DFT results

## Pb2(NO3)F3 (Cm)
HSE06 results
calculated direct band gap: 4.97 eV

## chalcopyrite CuAlTe2, gap: HSE06, wavelength: 800, thickness: 500
r2SCAN with independent particles and HSE06's gap, at long wavelengths results
n(0) (IPA): 2.82
IPA birefringence Δn(0) in the static limit: 0.010
experiment: refractive index 3.3 (chalcopyrite)

## SbOCl (P21/m)
HSE06 results
calculated direct band gap: 3.24 eV

## ZnScON (P3m1)
DD-r2SCANH with spin-orbit coupling results
calculated Eg: 4.33 eV